Calculated properties

Calculations on La2AgAuSi2 (P-6m2) with r²SCAN (remark: metallic, and in good metals electrons carry most of the heat) yield a ratio of bulk to shear moduli (K/G) of 1.94, a compressional wave velocity of 4.42 km/s, a speed of sound (transverse waves) of 2.44 km/s, an average acoustic velocity of 2.72 km/s, a θ_Debye of 283 K and a κ_min of 0.63 W/mK.

Calculations on HoPSe2S2 (P-1) with r2SCAN+rVV10 yield a m_h* (DOS) of 2.6 m₀, a 300 K effective density of valence-band states N_V of 1e+20 cm^-3 and an energy offset between the first and second valence bands of 0.14 eV.